Crystal & Symmetry & Method & Heat of formation [eV/atom] \\
\hline
LuYO$_{2}$F$_{2}$ & No. 160 & DFT (r2SCAN) & -4.17 \\